{"formula": "In2S2Se", "sg": "R-3m", "xc": "ωB97X", "calculated smallest direct gap [eV]": 5.684}
{"formula": "Ni2Al", "sg": "Cmc2_1", "case": "at 5 GPa", "xc": "r2SCAN+rVV10", "density of states within about 0.2 eV of the Fermi level [states/eV per atom]": 0.695}
{"formula": "Ti4PdAg", "sg": "Cmmm", "xc": "OFR2", "density of states within about 0.2 eV of the Fermi level [states/eV per atom]": 0.559}
{"formula": "PtAl4Ge", "sg": "P4/mmm", "xc": "DFT (r2SCAN)", "resistivity from phonons at 300 K (in the basal plane) [μΩ cm]": 23.42, "resistivity from phonons at 300 K (along c) [μΩ cm]": 23.39, "electron-phonon coupling constant λ": 0.391, "electrons' mean free path at 300 K [nm]": 13.55}